DFT results

At the finite-field PBEsol level, those unreacted N-H bonds that were held in place (2 per cell) around the step N-H* + HfCl4 → N-HfCl3* + HCl on NH2-terminated α-cristobalite SiO2(101) (4.9 NH2/nm²) (in-plane cell area of 1.6 nm²) (remark: not checked against measurements; one of several forms of this termination; the product may have lower forms; each bond is taken as a local mode) shows a total IR absorption intensity of these bonds' stretches in the step's product state (E-field along the surface normal) of 11 km/mol. According to finite-field PBEsol, those unreacted Si-H bonds that were held in place (14 per cell) around the step H* + H* → H2(g) (with both atoms from the first of two neighbouring top atoms that aren't dimerised (SiH-H and SiH-H); each site atom also has an outer H) on H-capped (001) face of silicon with 2×1 periodicity (in-plane cell area of 2.4 nm²) (remark: not checked against measurements; each bond is taken as a local mode) has a combined infrared band strength of their stretches prior to the step, for polarisation normal to the surface of 182 km/mol.